Q: What does r2SCAN+U give for Fe3(BO3)F3 (space group P63/m)?
A: The energy offset ΔE to the next same-spin valence band is 0.00 eV.

Q: What does r²SCAN give for TaMoIr2 (space group I4/mmm)?
A: The average Bader volume per Ta atom is 12.2 Å³, the average Bader volume per Mo atom is 13.3 Å³ and the average Bader volume per Ir atom is 17.8 Å³.

Q: What does r²SCAN give for Na3Sm3HfS8 (space group R-3m)?
A: The electron effective mass for density of states calculations is 0.70 mₑ, the effective density of states in the conduction band at 300 K is 1.5e+19 cm^-3, the energy separation to the next conduction band is 0.25 eV, the hole effective mass is 1.2 mₑ, the density of states effective mass of holes is 3.1 mₑ and the effective valence band density of states (300 K) is 1.3e+20 cm^-3.

Task: estimate the r²SCAN result for BaSrAuGe2Si (space group Fmmm).
Answer: dNN(Au–Si) 2.40 Å, dNN(Ge–Si) 2.43 Å, dNN(Sr–Au) 3.43 Å and dNN(Ba–Si) 3.45 Å